Formula & Space group & System & Functional & Result & lab value \\
\hline
B2 NiAl & Pm-3m & Li substituting for Ni, 1 in 16 & PBE & unit cell dimension a 2.899 Å; average distance from the dopant site to its 8 nearest neighbors 2.550 Å; volumetric strain based on volume per atom 0.686 % & - \\
ordered AlAs0.75Sb0.25 & R3m & tellurium on the arsenic site (Te_As) (site 2 of 3), 1 in 12 & PBE & unit cell dimension a 4.185 Å; lattice parameter c 40.54 Å; average distance from the dopant site to its 4 nearest neighbors 2.740 Å; volumetric strain based on volume per atom 1.822 % & - \\
Pb2PF & R-3m & - & PBE & unit cell dimension a 4.162 Å; lattice parameter c 18.77 Å; mass density 8.216 g/cc; average nearest-neighbour interatomic distance 2.858 Å; minimum nearest-neighbour distance 2.848 Å & - \\
PdNi6AgIn4 & Pmm2 & - & PBE & unit cell dimension a 4.432 Å; lattice parameter b 5.185 Å; lattice parameter c 8.868 Å; mass density 8.357 g/cc; average nearest-neighbour interatomic distance 2.569 Å; mean interatomic distance between nickel and its 10 nearest neighbouring atoms 2.614 Å & - \\
PtCuAl4 & I422 & tin on the aluminum site (Sn_Al), 1 in 16 & PBEsol & unit cell dimension a 6.131 Å; lattice parameter c 4.984 Å; average distance from the dopant site to its 15 nearest neighbors 3.046 Å; volumetric strain based on volume per atom 1.920 % & - \\
Li2Mg3As2Se & P4/mmm & P substituting for Se, 1 in 4 & PBEsol & unit cell dimension a 3.831 Å; lattice parameter c 10.05 Å; average distance from the dopant site to its 6 nearest neighbors 2.553 Å; volumetric strain based on volume per atom 0.034 % & - \\
CdSnP2 & R3m & - & PBE & unit cell dimension a 4.228 Å; lattice parameter c 20.55 Å; mass density 4.589 g/cc; average nearest-neighbour interatomic distance 2.531 Å; minimum nearest-neighbour distance 2.472 Å & CdSnP2 (chalcopyrite, I-42d): density = 4.853 g/cm³ (X-ray) \\
YCuAsP & P4/nmm & Pb substituting for As, 12.5% Pb & PBEsol & unit cell dimension a 3.812 Å; lattice parameter c 9.645 Å; average distance from the dopant site to its 8 nearest neighbors 2.939 Å; volumetric strain based on volume per atom 1.931 % & - \\
InAlS3 & R-3 & silicon on the aluminum site (Si_Al), 1 in 6 & PBEsol & unit cell dimension a 6.258 Å; lattice parameter c 17.19 Å; average distance from the dopant site to its 6 nearest neighbors 2.368 Å; volumetric strain based on volume per atom 0.138 % & - \\
BiAs & C2/m & - & PBE & unit cell dimension a 8.139 Å; lattice parameter b 4.201 Å; lattice parameter c 7.326 Å; mass density 8.010 g/cc; average nearest-neighbour interatomic distance 2.719 Å; mean interatomic distance between bismuth and its 6 nearest neighbouring atoms 3.202 Å & - \\
BaSrZn2Ge2 & P-6m2 & yttrium on the barium site (Y_Ba), 1 in 4 & PBE & unit cell dimension a 4.366 Å; lattice parameter c 9.362 Å; average distance from the dopant site to its 12 nearest neighbors 3.420 Å; volumetric strain based on volume per atom -3.677 % & - \\
Si2CGe & Cm & - & PBEsol & unit cell dimension a 11.43 Å; lattice parameter b 3.404 Å; lattice parameter c 6.210 Å; mass density 3.926 g/cc; average nearest-neighbour interatomic distance 2.027 Å; conventional unit-cell parameter β 99.54 ° & - \\
CdZn3S2Te2 & Cmm2 & arsenic on the tellurium site (As_Te), 12.5% As & r2SCAN & unit cell dimension a 8.077 Å; lattice parameter b 8.348 Å; lattice parameter c 5.896 Å; average distance from the dopant site to its 4 nearest neighbors 2.445 Å; volumetric strain based on volume per atom -1.685 % & - \\
GeSiO4 & P21 & - & PBEsol & unit cell dimension a 4.985 Å; lattice parameter b 5.024 Å; lattice parameter c 7.035 Å & - \\
SrCaTi2O6 & I-42m & - & PBE & unit cell dimension a 5.474 Å; lattice parameter c 7.882 Å; mass density 4.492 g/cc; average nearest-neighbour interatomic distance 2.081 Å; minimum nearest-neighbour distance 1.970 Å & - \\
Hf3ZrN4 & Pm-3m & Sn substituting for Zr, 1 in 4 & PBE & unit cell dimension a 4.578 Å; average distance from the dopant site to its 6 nearest neighbors 2.299 Å; volumetric strain based on volume per atom 1.326 % & - \\
Au3CdPb & P3m1 & - & PBEsol & unit cell dimension a 4.613 Å; lattice parameter c 5.835 Å; mass density 14.06 g/cc; average nearest-neighbour interatomic distance 2.820 Å; mean interatomic distance between lead and its 11 nearest neighbouring atoms 3.144 Å & - \\
TaSi4C5 & R3m & boron on the carbon site (B_C) (site 5 of 5), 5% B & PBEsol & unit cell dimension a 3.143 Å; lattice parameter c 39.22 Å; average distance from the dopant site to its 4 nearest neighbors 1.950 Å; volumetric strain based on volume per atom 1.043 % & - \\
CuPt-type In0.5Ga0.5As & - & cadmium on the indium site (Cd_In), 1 in 7 & PBE & unit cell dimension a 4.204 Å; lattice parameter c 20.86 Å; average distance from the dopant site to its 4 nearest neighbors 2.622 Å; volumetric strain based on volume per atom -0.331 % & - \\
WMo2S3Se3 & Cm & - & PBE+D3(BJ) & unit cell dimension a 12.48 Å; lattice parameter b 3.218 Å; lattice parameter c 9.661 Å & - \\
wurtzite silver(I) iodide & - & zinc on the silver site (Zn_Ag), 12.5% Zn & PBEsol & unit cell dimension a 4.582 Å; lattice parameter c 7.455 Å; average distance from the dopant site to its 4 nearest neighbors 2.835 Å; volumetric strain based on volume per atom 1.046 % & - \\
Sr4SiIBr3 & P-43m & - & LDA & unit cell dimension a 7.119 Å & - \\
fcc gold & - & substitutional manganese (Mn_Au), 1 in 27 & PBE & unit cell dimension a 4.148 Å; average distance from the dopant site to its 12 nearest neighbors 2.896 Å; volumetric strain based on volume per atom -0.572 % & - \\
Mg6S3SeTe2 & Pmm2 & - & PBEsol & unit cell dimension a 4.248 Å; lattice parameter b 4.249 Å; lattice parameter c 17.52 Å & - \\
ordered GaP0.2As0.8 & Cm & - & r2SCAN & unit cell dimension a 13.18 Å; lattice parameter b 3.976 Å; lattice parameter c 9.738 Å & - \\
Au3Bi & Pmmn & - & PBE & unit cell dimension a 4.672 Å; lattice parameter b 5.997 Å; lattice parameter c 6.151 Å; mass density 15.41 g/cc; average nearest-neighbour interatomic distance 2.937 Å; minimum nearest-neighbour distance 2.886 Å & - \\
ordered Sn0.5Ge0.5 & Pmm2 & - & PBE & unit cell dimension a 4.384 Å; lattice parameter b 4.391 Å; lattice parameter c 12.44 Å; mass density 5.307 g/cc; average nearest-neighbour interatomic distance 2.659 Å; closest contact distance among atoms other than hydrogen 2.580 Å & - \\
Sc2InN3 & P-3m1 & - & LDA & unit cell dimension a 3.186 Å; lattice parameter c 15.51 Å & - \\
CaMgHf2P4 & P4/mmm & - & PBE & unit cell dimension a 5.386 Å; lattice parameter c 5.348 Å & - \\
LiCaIrH6 & F-43m & - & PBE & unit cell dimension a 7.028 Å & - \\
ordered Hf0.5Zr0.5S2 & C2/m & - & PBE+D3(BJ) & unit cell dimension a 13.07 Å; lattice parameter b 3.617 Å; lattice parameter c 12.52 Å; mass density 5.087 g/cc; average nearest-neighbour interatomic distance 2.541 Å; conventional unit-cell parameter β 118.6 ° & - \\
LaPt2Si2 & Cmme & gallium on the silicon site (Ga_Si) (5-fold site), 1 in 12 & PBEsol & unit cell dimension a 6.022 Å; lattice parameter b 6.086 Å; lattice parameter c 9.831 Å; average distance from the dopant site to its 5 nearest neighbors 2.573 Å; volumetric strain based on volume per atom 0.673 % & - \\